DFT results

Sc-Rh-Al compound Sc$_6$RhAl$_5$ in Cmmm; r2SCAN; bulk modulus K: 90 GPa
BaCuS3 in P21; r2SCAN+rVV10; volume per atom: 24.0 Å³ per atom
gold scandium sulfide (AuSc$_6$S$_4$) in Cmcm; r2SCAN; Bader partial charge averaged over Au sites: -2.52 e; Bader partial charge averaged over Sc sites: 1.52 e; Bader partial charge averaged over S sites: -1.65 e
Be$_2$K$_2$Si$_3$O$_9$ in P2$_1$/c; r2SCAN; volume per atom: 12.8 Å³ per atom
mercury nickel palladium oxide (Hg$_3$Ni$_3$PdO$_8$) in C2/m; r2SCAN+U; Ni spin moment magnitude (with SOC): 1.67 Bohr magnetons
Mg-Ir compound Mg$_3$Ir in P6$_3$cm; r2SCAN; interband ε$_2$ at 0.5 eV: 50; interband ε$_2$ at 0.75 eV: 48; interband ε$_2$ at 1 eV: 31; interband ε$_2$ at 1.25 eV: 26; interband ε$_2$ at 1.5 eV: 22; interband ε$_2$ at 2 eV: 17
Nb2Mo3 in I4/mmm; r2SCAN; worst-axis ρ$_{0λ}$: 9.76 ×10⁻¹⁶ Ω m²
barium strontium bismuth nitride (Ba$_2$SrBiN) in P4/mmm; HSE06; theoretical energy gap: 0.24 eV
lanthanum germanide (LaGe$_3$) in P6$_3$/mmc; r2SCAN; L*: 84; a* coordinate in CIELAB color space: -1; CIE 1976 b* coordinate: 4; CIELAB chroma: 4
Ti$_4$InC$_2$Bi in P-6m2; r2SCAN; ΔE$_f$: -0.68 eV atom⁻¹
lanthanum copper manganese sulfide (La$_4$Cu$_6$MnS$_{10}$) in P-1; r2SCAN; elastic constant C$_{45}$: -4.9 GPa; elastic constant C$_{46}$: -3.7 GPa; elastic constant C$_{56}$: 2.8 GPa
Cu2GaSe3 in Cc; r2SCAN; ΔE$_f$: -0.46 eV atom⁻¹
CoGeB$_2$O$_6$ in R-3; r2SCAN+U; electron band mass: 28.00 m_e
silver titanium fluoride (AgTiF$_6$) in P-1; HSE06; theoretical direct band gap: 2.98 eV
La-Sn-Bi compound LaSnBi in Cmcm; r2SCAN+rVV10; small-sphere absorption in water over the 400–700 nm range: 17 μm²/μm³; small-sphere absorption in water over the 700–1350 nm range: 5.6 μm²/μm³
Tl₃Sr₂CeSe₆ in #12; r2SCAN+rVV10; electron occupation of the 6s subshell per thallium atom: 1.8; occupied Tl 6s band centre relative to E$_F$: -4.09 eV; electron occupation of the 6p subshell per thallium atom: 1.0; electron occupation of the 5d subshell per cerium atom: 2.2; electron occupation of the 4f subshell per cerium atom: 1.0; occupied Ce 4f band centre relative to E$_F$: -0.76 eV
C20H20Cu5N6O14 in P-1; HSE06; largest magnitude of the magnetisation integrated over one Cu-centred atomic sphere: 0.75 Bohr magnetons
sodium copper chloride (NaCuCl$_4$) in P2$_1$/c; r2SCAN+rVV10; energy spacing of the two uppermost valence bands: 0.00 eV
HfSiTe4 in Cmc21; r2SCAN+rVV10 shifted to the HSE06 gap; theoretical offset of the absorption onset above the band gap: 0.45 eV; optical absorption edge at 10 μm⁻¹ (direct transitions only): 1.70 eV; absorption coefficient at 589 nm from direct transitions: 17 per μm; ideal PCE at 0.5 μm absorber thickness (direct transitions only): 20.4 %
FeSeO$_4$F in P-1; HSE06; theoretical direct band gap: 4.01 eV
Sc-Nb-Ru compound ScNbRu$_2$ in P4/mmm; r2SCAN; interband ε$_2$ at 0.5 eV: 14; interband ε$_2$ at 0.75 eV: 27; interband ε$_2$ at 1 eV: 26; interband ε$_2$ at 1.25 eV: 25; interband ε$_2$ at 1.5 eV: 24; interband ε$_2$ at 2 eV: 36
wurtzite indium antimonide in P6$_3$mc; r2SCAN+rVV10; electron band mass: 0.02 m_e [experiment: InSb (zinc blende, F-43m): electron mass 0.0145 m_e (single crystal, 300 K)]
Y-Sc-Au compound YSc$_3$Au$_2$ in Pmc2$_1$; r2SCAN; optical reflectivity R at 450 nm: 46 %; optical reflectivity R at 550 nm: 44 %; optical reflectivity R at 633 nm: 53 %; optical reflectivity R at 650 nm: 53 %
cobalt neptunium fluoride (CoNpF$_6$) in R-3m; r2SCAN+U; E$_{hull}$: 53 meV per atom; density ρ: 4.59 g/cc
MnC₄H₄O₄·4H₂O in P1̄, triclinic; r2SCAN+U+rVV10; spin splitting between the valence band edges: 1.36 eV; width of the fully spin-polarized energy window above the CBM: 0.08 eV
PtHF$_6$ in C2/m; r2SCAN+rVV10; theoretical energy gap: 0.65 eV
boron (B) in Pnnm; r2SCAN shifted to the HSE06 gap; n$_a$(589 nm): 3.10; refractive index n$_b$ at 589 nm: 3.29; n$_c$(589 nm): 4.43 [experiment: B (phase not stated): refractive index 3.4; B (β-B, R-3m): refractive index 3.2 (at 1000 nm)]
bismuth diselenide (BiSe$_2$) in C2/m; r2SCAN+rVV10; bulk modulus K: 21 GPa
thallium cerium copper chloride (TlCeCu$_2$Cl$_8$) in Cmmm; r2SCAN+U; magnetization M: 0.00 Bohr magnetons per atom
SrBeTh2N4 in Cmcm; r2SCAN; ΔE$_f$: -1.51 eV atom⁻¹
iron aluminum germanide (Fe$_4$AlGe) in Pmc2$_1$; r2SCAN; site-resolved magnetic moment (Al): -0.09 Bohr magnetons; site-resolved magnetic moment (Ge): -0.07 Bohr magnetons
ordered BaGa$_{2.5}$Al$_{1.5}$ in Ibam; r2SCAN; mean Ba Bader volume: 26.2 Å^3; mean Ga Bader volume: 25.4 Å^3; mean Al Bader volume: 15.8 Å^3